## amorphous Ga-Zn mixed oxide with a molar Ga-to-Zn ratio of 5:1, Ga atom (bonded to 5 O at 1.87 to 2.23 Å), defect-free quenched configuration #8
r2SCAN results
remark: such values missed their lab check; a learned potential made the glass
⁷¹Ga quadrupolar coupling constant C_Q: -14.2 MHz
η (EFG): 0.61

## amorphous In-Ga-Zn oxide (In:Ga:Zn = 1:4:1), Ga atom (bonded to 4 O; 3.48 Å from the defect) (the lower in coupling of 2 such) at an O vacancy (charge +2; the missing O was bonded to 3 Ga; nearest metals Ga at 2.4 Å, Ga at 2.7 Å, Ga at 2.9 Å, Ga at 3.3 Å and Ga at 3.5 Å)
HSE06 on r²SCAN geometries results
remark: such values missed their lab check; a learned potential made the glass
⁷¹Ga quadrupolar coupling constant C_Q: 20.1 MHz

## amorphous In-Ga mixed oxide with a molar In-to-Ga ratio of 1:2, Ga atom (bonded to 6 O; to 4 O without the defect; 2.92 Å from the defect) at interstitial H (charge +1; as a hydroxyl; nearest metals Ga at 2.3 Å, Ga at 2.7 Å, In at 2.7 Å, Ga at 2.8 Å and Ga at 2.9 Å)
r2SCAN results
remark: such values missed their lab check; a learned potential made the glass; includes a lasting rearrangement of the glass
⁷¹Ga quadrupolar coupling constant C_Q: -11.5 MHz
η (EFG): 0.33

## amorphous Ga-Zn mixed oxide with a molar Ga-to-Zn ratio of 2:1, Ga atom (bonded to 4 O at 1.79 to 1.87 Å) (the higher in coupling of 2 such), defect-free quenched configuration #4
HSE06 on r²SCAN geometries results
remark: such values missed their lab check; a learned potential made the glass
⁷¹Ga quadrupolar coupling constant C_Q: 22.2 MHz

## amorphous Ga2O3, Ga atom (bonded to 4 O; 3.94 Å from the defect) at interstitial H (charge +1; as a hydroxyl; nearest metals Ga at 2.4 Å, Ga at 2.5 Å, Ga at 2.7 Å, Ga at 3.0 Å and Ga at 3.5 Å)
HSE06 on r²SCAN geometries results
remark: such values missed their lab check; a learned potential made the glass; includes a lasting rearrangement of the glass
⁷¹Ga quadrupolar coupling constant C_Q: 28.9 MHz

## amorphous In-Ga oxide (In:Ga = 1:5), Ga atom (bonded to 4 O; 3.68 Å from the defect) at an O vacancy (charge 0; the missing O was bonded to 3 Ga; nearest metals Ga at 1.4 Å, Ga at 1.8 Å, Ga at 2.2 Å, Ga at 3.4 Å and Ga at 3.4 Å)
r2SCAN results
remark: such values missed their lab check; a learned potential made the glass
⁷¹Ga quadrupolar coupling constant C_Q: 11.2 MHz
η (EFG): 0.78

## amorphous 2:3:1 indium-gallium-zinc oxide, Ga atom (bonded to 4 O at 1.84 to 1.90 Å), defect-free quenched configuration #7
r2SCAN results
remark: such values missed their lab check; a learned potential made the glass
⁷¹Ga quadrupolar coupling constant C_Q: -16.9 MHz
η (EFG): 0.87

## amorphous Ga-Zn mixed oxide with a molar Ga-to-Zn ratio of 1:1, Ga atom (with a share of the trapped electrons; neighbours O at 1.96, 1.97 and 1.97 Å; nearest metal Zn at 2.41 Å; 2.56 Å from the defect) at interstitial H (charge -1; as a hydroxyl; nearest metals Zn at 2.4 Å, Ga at 2.5 Å, Ga at 2.6 Å, Zn at 2.7 Å and Ga at 3.0 Å)
r2SCAN results
remark: such values missed their lab check; a learned potential made the glass; metals trap two of the electrons; includes a lasting rearrangement of the glass
⁷¹Ga quadrupolar coupling constant C_Q: 35.7 MHz
η (EFG): 0.54